r2SCAN on r2SCAN+rVV10 geometries predicts that a surface Ru atom (bonded to 9 Ru, and to O of the adsorbate; 1.2 Å below the adsorbate-free surface's top heavy atom) beside intact adsorbed acetylacetone (enol) on Ru(0001)-(2×2) with 0.25 ML of O in hcp sites (at a coverage of 0.99/nm²) has a ground-state Bader charge of Ru of 0.17 e and a final-state Bader charge of Ru, including the core-hole charge of -0.12 e.